Task: estimate the r2SCAN result for LaY2TaO7 (Cmcm) (remark: doubtful: the cell and its end members may not have kept one structure).
Answer: ΔE_mix vs. Cmcm La3TaO7 and Cmcm Y3TaO7 -32.44 meV atom⁻¹